Computed values

Compound, Symmetry, Case, Method, Remark, Result
chlorinated (-111) facet of m-HfO2 carrying 9.2 Cl per square nanometre, -, "reaction Hf* + Cl* + Hhfac(g) → Hf(hfac)* + HCl(g) at a top Hf atom (originally bonded to 4 O and 3 Cl), 1.31 nm² supercell", rev-vdW-DF2//r2SCAN+rVV10, not checked against measurements; includes the strain of a crowded layer; may include a rearrangement of the surface, ΔE_rxn for the ligand-uptake step -1.01 eV
NbH3Cp2 adsorbed on Si-terminated NbSi2(10-12), -, -, r2SCAN+rVV10//rev-vdW-DF2, the same calculation in rev-vdW-DF2 missed its lab check on binding energies, Gibbs adsorption energy within the harmonic approximation at 200 °C and 10 Pa -0.29 eV; Gibbs adsorption energy within the harmonic approximation at 300 °C and 10 Pa -0.02 eV; Gibbs adsorption energy within the harmonic approximation at 400 °C and 10 Pa 0.26 eV
ZrCu2Zn, Fm-3m, r2SCAN structure, LAK, -, ⟨v_F⟩ 6.18 ×10⁵ m/s
a-SiO2 (4.1 OH/nm²), -, "reaction O-H* + Ru(C6H6)(chd) → O-Ru(chd)(C6H6·H)* (Ru(C6H6)(chd) = (benzene)(1,3-cyclohexadiene)ruthenium), surface cell area 1.45 nm²", rev-vdW-DF2//r2SCAN+rVV10, r2SCAN+rVV10 missed its lab check on barriers; a lower path may exist; one patch of a glass that a learned potential made; the slab has a lower form, transition-state energy relative to the adsorbed state 1.76 eV; apparent barrier (transition state vs. separated reactants) 0.80 eV
"monoclinic Hf0.5Zr0.5O2 of space group P21/c doped with Al (6.25% of cation sites) and Ga (6.25% of cation sites), compensated by vacancies on 3.12% of O sites", -, "σ = 0, single SQS configuration, Hf14Zr14Al2Ga2O62", HSE06 on r2SCAN+rVV10 geometries, not checked against measurements, computed bandgap (counting any defect levels) 5.32 eV
InGaZnO4 in the amorphous state, -, "Zn atom (neighbours O at 1.87, 1.90, 1.96 and 2.32 Å; nearest metal Ga at 3.08 Å; 3.24 Å from the defect) at an O vacancy holding one H (charge 0; as H on metal; the missing O was bonded to 1 In, 1 Ga and 1 Zn; nearest metals Ga at 1.8 Å, Zn at 2.1 Å, In at 2.5 Å, Zn at 2.7 Å and Zn at 3.2 Å)", HSE06 on r2SCAN geometries, not checked against measurements; a learned potential made the glass; it may ionize in a larger cell; the isotropic part lacks core polarization; this form is never the stable one in HSE06, A_iso(⁶⁷Zn) 26.8 MHz; smallest-magnitude principal component of the zinc-67 hyperfine interaction 25.6 MHz; ⁶⁷Zn hyperfine coupling A_yy (intermediate-magnitude principal value) 26.1 MHz; principal value of A(⁶⁷Zn) with the largest magnitude 28.7 MHz
OH-terminated a-MoO3 (4.1 OH/nm²) as a model for molybdenum native oxide, -, "reaction O-H* + Hf(NO3)4 → O-Hf(NO3)3* + HNO3, 10 Pa gas pressure, 1.46 nm² cell", transition-state theory on HSE06-D3(BJ)//r2SCAN+rVV10, r2SCAN+rVV10 missed its lab check on sticking probabilities; one patch of a glass that a learned potential made, Arrhenius activation energy for reaction from the adsorbed state (250 °C) 0.43 eV; base-10 logarithm of the unimolecular rate constant from the adsorbed state in s⁻¹ at 250 °C 10.0; log10 of the reaction probability at 250 °C -2.7
wurtzite ZnO, P63mc, "vacancy of Zn, net spin 3 μB at charge +1 and 2 μB at charge 0", HISS, "such barriers missed their lab check, and real ones can be far lower", "Marcus-theory energy barrier to electron capture, initial charge +1 0.62 eV; classical barrier for hole capture at charge state 0 (configuration-coordinate diagram) 0.00 eV; E_b (Marcus), hole capture, q = 0 0.00 eV"